First-principles data

| Crystal | Symmetry | Case | Theory | Remark | Result |
|---|---|---|---|---|---|
| short-circuited TiN(111)/Al$_{0.67}$Sc$_{0.33}$N(0001)/TiN(111) capacitor with a wurtzite film and Ti-terminated electrodes | - | 8 cation planes thick, ordered alloy with zigzag chains of the rarer cation, rock-salt TiN strained to fit the film, single domain, with 1/3 N added for each outermost cation at its top interface | r2SCAN+rVV10 | not checked against measurements; the electrode is strained by up to 5.6%; an interface reacted; carriers spilled into the film in r2SCAN+rVV10, so barriers and fields reflect a pinned band edge, not the interface | ferroelectric modulation of the two-interface mean electron barrier (P↑ minus P↓) 0.44 eV; V$_{TE}$ at which both polarities are equally favorable in energy (first-order estimate) 0.28 V |
| Al(CH$_{3}$)$_{2}$Cl/Rh(211) adsorption system | - | - | optB88-vdW//rev-vdW-DF2 | the same calculation in rev-vdW-DF2 missed its lab check on binding energies; some starts fell apart, so it may be short-lived | G$_{ads}$ (harmonic), 10 Pa, 200 °C -1.15 eV; G$_{ads}$ (harmonic), 10 Pa, 300 °C -0.89 eV; G$_{ads}$ (harmonic), 10 Pa, 400 °C -0.63 eV |
| monoclinic HfO$_{2}$ | P2$_{1}$/c | interstitial tantalum atom (Ta$_{\mathrm{i}}$), charge 0, spin 1/2, about C1 symmetry, nucleus: O with 4 Hf at 2.13 to 2.31 Å and 1 Ta at 2.19 Å, 2.19 Å from the atom with the most spin | PBEsol on HSE06 geometries | - | ¹⁷O hyperfine coupling (A$_{xx}$ + A$_{yy}$ + A$_{zz}$)/3 -19.6 MHz; anisotropic ¹⁷O hyperfine coupling constant b (A∥ = a + 2b) -1.08 MHz; ¹⁷O quadrupole coupling constant 1.85 MHz; Voronoi spin population of the atom 0.015 electrons |
| the reaction Al(CH3CH(CH3)O)(N(CH3)2)2* → Al(CH3CH(CH3)O)(N(CH3)2)* + N(CH3)2* on Al-terminated γ-TiAl(110) | - | - | optB88-vdW//rev-vdW-DF2 | this method puts whole depositions too far uphill | reaction energy with each species adsorbed separately 0.19 eV |
| a-InGaZnO$_{4}$ | - | Ga atom (bonded to 4 O; 3.55 Å from the defect) at an O vacancy holding two H (charge 0; as two H on metals; the missing O was bonded to 1 In and 2 Ga; nearest metals Ga at 2.0 Å, Ga at 2.0 Å, In at 2.4 Å, Zn at 2.9 Å and Zn at 3.0 Å) | LAK on r2SCAN geometries | such values missed their lab check; a learned potential made the glass | ⁷¹Ga NMR quadrupolar coupling parameter C_Q -5.5 MHz |
| Ni$_{2}$Si | Pnma | native nickel interstitial (Ni$_{\mathrm{i}}$), Ni-Ni split interstitial at an Ni site, axis close to ⟨010⟩ | r2SCAN + dilute-defect thermodynamics | not checked against measurements | apparent defect formation energy at 300 °C, stoichiometric composition 3.33 eV; apparent defect formation energy at 300 °C, 0.2 at.% excess Ni 3.04 eV; apparent defect formation energy at 300 °C, 0.2 at.% excess Si 4.20 eV |
| amorphous In-Ga-Zn-O (In:Ga:Zn = 4:2:3) | - | O atom (bonded to 1 In, 1 Ga and 1 Zn; 2.67 Å from the defect) at interstitial H (charge -1; as H on metal; nearest metals In at 1.8 Å, In at 2.1 Å, Zn at 2.5 Å, Ga at 2.5 Å and Zn at 3.2 Å) | r2SCAN | such values missed their lab check; a learned potential made the glass; usually not the lowest form at this charge | electric quadrupole coupling constant C_Q of the O-17 nucleus 5.93 MHz; quadrupolar asymmetry parameter η$_{Q}$ 0.07 |
| Ta-doped 180° (010) domain wall (Ta on the Hf site) in the polar orthorhombic Pca2_1 phase of Hf$_{0.5}$Zr$_{0.5}$O$_{2}$ | - | wall preserving the tetragonal pattern and polar-layer registry, alternating cation layers stacked along c, defect of charge +1 at (0, 0, 0) in the nonpolar parent cell, one per 53 Å² of wall | LDA on r2SCAN+rVV10 geometries | not checked against measurements; uncorrected for its images' field, which can attract the wall | binding energy between defect and domain wall, E$_{b}$ > 0 for attraction 0.194 eV; absolute domain-to-domain energy difference of the defect 0.000 eV |
| gas-phase reaction Zr(OMe)3(SMe) → Zr(OMe)3 + SMe | - | - | ωB97M-V//PBE0-D3(BJ) | not checked against measurements | bond dissociation enthalpy (BDE) at 298 K 350.2 kJ mol⁻¹; reaction Gibbs free energy at 298 K and 1 bar 300 kJ mol⁻¹; reaction Gibbs free energy at 500 K and 1 bar 262 kJ mol⁻¹; reaction Gibbs free energy at 700 K and 1 bar 223 kJ mol⁻¹ |
| zinc-blende CdS | F-43m | tantalum-for-cadmium substitution (TaCd) | r2SCAN | - | nearest-neighbour Ta–S distance, charge state +1 2.42 Å; distance of the Ta atom from the lattice site, charge +1 0.02 Å |
| one Zn atom on a free-standing pristine WSe$_{2}$ monolayer with the trigonal prismatic 1H structure | - | - | RPBE on r2SCAN+rVV10 geometries | not checked against measurements | penetration barrier through the sheet from the landing site 4.67 eV |
| W-doped polar orthorhombic (Pca2_1) Hf$_{0.5}$Zr$_{0.5}$O$_{2}$ with W on 6.25% of the cation sites and compensating vacancies on 3.12% of the cation sites | - | zero pressure, single Zr$_{15}$Hf$_{14}$W$_{2}$O$_{64}$ SQS realization, uniform (no nucleation or domain walls) switching through the tetragonal phase | LDA | not checked against measurements; the tetragonal structure is distorted | polarization switching barrier 43.5 meV per formula unit; E$_{reversed}$ − E$_{initial}$ (dopants fixed in place) 2.1 meV per formula unit; P$_{s}$ along c (ΔP/2) 57.6 μC/cm2 |
| isolated neutral Na–Ba atom pair | - | ΔE = E$_{pair}$ − ΣE_atom, lowest electronic state identified | scalar-relativistic LDA | not checked against measurements | potential energy of interaction with the atoms 0.5 Å apart 1142.2 eV; potential energy of interaction with the atoms 0.6 Å apart 675.6 eV; potential energy of interaction with the atoms 0.7 Å apart 413.9 eV; potential energy of interaction with the atoms 0.8 Å apart 254.6 eV; potential energy of interaction with the atoms 0.9 Å apart 160.9 eV; potential energy of interaction with the atoms 1 Å apart 106.1 eV |
| ionizing collision of an electron with a free TiOCl molecule producing TiO + Cl⁺ + 2e | - | - | ωB97M-V//ωB97X-D3(BJ) | not checked against measurements | E$_{th}$ (thermochemical, 0 K) 17.69 eV |
| wurtzite GaN | P6$_{3}$mc | tin-vacancy pair (SnGa–VN), in the q = 0 charge state | r2SCAN | the vacancy's electrons may be shared out unevenly | Q_Ga (Bader, single atom at r = 3.9 Å from the defect centre) 1.61 e; Q_N (Bader, single atom at r = 3.9 Å from the defect centre) -1.61 e; Q_Ga (Bader, single atom at r = 4.1 Å from the defect centre) 1.61 e; Q_Ga (Bader, single atom at r = 5.5 Å from the defect centre) 1.62 e |
| Mo(N(CH$_{3}$)$_{2}$)* → Mo* + N(CH$_{3}$)$_{2}$* on the Si-terminated Mo$_{5}$Si$_{3}$(110) surface | - | - | r2SCAN+rVV10//rev-vdW-DF2 | this method puts whole depositions too far uphill | reaction energy with each species adsorbed separately 0.41 eV |
| amorphous SiO$_{2}$ (low density) | - | one CO2 molecule, guest at the saddle point in one glass model's migration bottleneck, inside a ring with 9 Si and 9 O members, centred 2.83 Å from the nearest atom before gas insertion, tightest contact C to O 2.89 Å | r2SCAN+rVV10 | the glass is a bond-switching model | highest harmonic frequency from the guest-only partial Hessian 2410 cm⁻¹; 2nd highest harmonic frequency of the guest (host atoms fixed) 1350 cm⁻¹; ω$_{harm}$ of the guest (3rd highest mode, fixed host) 640 cm⁻¹; 4th highest harmonic frequency from the guest-only partial Hessian 630 cm⁻¹; 5th highest harmonic frequency from the guest-only partial Hessian 140 cm⁻¹; 6th highest harmonic frequency from the guest-only partial Hessian 130 cm⁻¹ |
| F at O's lattice site in an m-HfO$_{2}$(010) stack between TiN(001) electrodes | - | 4.4 angstrom from the electrode's outer atomic plane at interface no. 1, inside monoclinic HfO$_{2}$, bonding partners 3 Hf, 9.4×10¹³ per square centimetre | LAK | one site in one model; includes another atom's leaving its site | electrons donated by the defect to the electrode (Bader) 0.53; q$_{B}$(F), the net Bader charge -0.82 e |
| NH$_{2}$- and H-passivated Si(100)-(2×1) with one of each on every dimer and the NH$_{2}$ groups lined up on a single side of the row | - | reaction N-H* + SiMe3(NMe2) → N-SiMe3* + HNMe2 (SiMe3(NMe2) = (dimethylamino)trimethylsilane), 1.18 nm² supercell | r2SCAN+rVV10 | this method missed its lab check on barriers | E$_{TS}$ − E$_{IS}$, with the adsorbed state as initial state (IS) 1.26 eV; apparent barrier (transition state vs. separated reactants) 0.71 eV |
| decomposition of surface-bound COH to surface-bound CO and hydrogen adatom on Ru(10-11) | - | - | RPBE//rev-vdW-DF2 | - | reaction barrier measured from the adsorbed reactant 1.04 eV |
| gaseous Zn(CH2Ph)Cl | - | name: (benzyl)chlorozinc | ωB97M-V//ωB97X-D3(BJ) | - | change in cation energy upon geometry optimization from the neutral structure -0.28 eV |
| CH$_{3}$CCH(ads) → CH$_{3}$CC(ads) + H(ads) on IrAl(110) with mixed Al/Ir termination | - | - | RPBE//rev-vdW-DF2 | - | reaction barrier measured from the adsorbed reactant 1.53 eV; E$_{TS}$ relative to the gas-phase reactant -0.29 eV |
| pyridine adsorbed on Si0.5Ge0.5(100)-(2×1), with one H on each dimer atom | - | molecular adsorption, coverage 0.82 nm⁻² | ωB97M-V//r2SCAN+rVV10 | not checked against measurements; one random arrangement of the alloy | E$_{slab}$+ads − E$_{slab}$ − E$_{ads}$,free -0.38 eV |
| P impurity at the bcc-Mo Σ13(431)[-111] STGB | - | Γ = 1/1.01 atoms/nm² | r2SCAN | this method missed its lab check | segregation energy at the most stable site, relative to a substitutional site in bulk Mo (negative = favorable segregation) -1.50 eV |
| gas-phase reaction HF + Si(OSiH3)3 → H + SiF(OSiH3)3 | - | second reactant: a molecular model of an E′ centre, which is a threefold Si with an unpaired electron; surface modeled: silica | ωB97M-V//ωB97X-D3(BJ) | not checked against measurements | activation enthalpy at 298 K relative to the separated reactants on the doublet surface 44.3 kJ mol⁻¹ |
| Br/Al(110) with 6.7 Br atoms nm⁻² adsorbed on the originally clean surface | - | removal of one surface atom as AlBr(g), 0.90 nm² surface cell | RPBE//r2SCAN+rVV10 | not checked against measurements; an upper bound | ΔE$_{removal}$ at the most favorable site found, with any ligands drawn from the surface 1.50 eV |
| Cu (111), bare | - | reaction Hf(NMe2)4 → Hf(NMe2)3* + NMe2* (Hf(NMe2)4 = tetrakis(dimethylamido)hafnium) at a full inhibitor layer of ethanol (bound by EtOH → C2H5O* + ½ H2; 4.7 per nm²), less one molecule per cell,, supercell area 1.48 nm², p$_{gas}$ = 10 Pa | transition-state theory on optB88-vdW//r2SCAN+rVV10 | not checked against measurements; an unconfirmed saddle; the inhibitors move aside, over an unknown barrier; with estimated vibrations | log10 of the first-order rate constant for reaction of the adsorbed species, in s⁻¹, at 250 °C 3.9 |
| Nb | Im-3m | substrate-free layer, 3.05 nm thick, parallel to the (110) plane, 13 atomic layers thick, [1-1-1] transport direction, T = 300 K | RPBE on rescaled r2SCAN geometries | not checked against measurements | ballistic conductance per width G/W at -0.2 eV relative to the Fermi level 62.3 G₀/nm; ballistic conductance per width G/W at -0.1 eV relative to the Fermi level 62.2 G₀/nm; ballistic conductance per width G/W at +0.1 eV relative to the Fermi level 54.0 G₀/nm; ballistic conductance per width G/W at +0.2 eV relative to the Fermi level 50.0 G₀/nm |
| K/Ta co-substituted Sr$_{2}$TiO$_{4}$ (Ruddlesden-Popper phase, 1 K replacing Sr and 1 Ta replacing Ti in 4 f.u.) | - | stress-free Pmm2 phase, lowest-energy configuration sampled | DD-PBE0 on r2SCAN+rVV10 geometries | not checked against measurements | calculated electronic band gap 3.8 eV |
| amorphous In-Ga-Zn-O (In:Ga:Zn = 4:1:1) | - | O atom (of a hydroxyl; neighbours In at 2.12 Å (which has 5 O), In at 2.21 Å (6 O), Zn at 2.36 Å (5 O); H at 0.984 Å; 0.98 Å from the defect) at interstitial H (charge +1; as a hydroxyl; nearest metals Ga at 2.5 Å, In at 2.5 Å, In at 2.5 Å, Zn at 2.7 Å and In at 3.3 Å) | r2SCAN with half a core hole | such values missed their lab check; a learned potential made the glass | shift in the O K-edge absorption threshold with respect to the same atom without the defect 1.94 eV; O K-edge absorption centroid shift relative to the same atom without the defect 1.44 eV |
| amorphous InGaO_x (In/Ga = 3/1) | - | Ga atom (bonded to 5 O at 1.85 to 2.03 Å), defect-free, melt-quenched sample 4 | r2SCAN with semicore states | such values missed their lab check; a learned potential made the glass; the sign means little, as η is near 1 | ⁷¹Ga NMR quadrupolar coupling parameter C_Q -6.4 MHz |
| gaseous AlF3(py) | - | py: pyridine | PBE0-D3(BJ) | - | μ 8.65 D; orbital energy of the HOMO -9.05 eV; calculated HOMO–LUMO gap 6.55 eV; zero point energy 261.9 kJ mol⁻¹; S°_298 408 J/(mol K); harmonic wavenumber of the strongest infrared band 868 cm⁻¹ |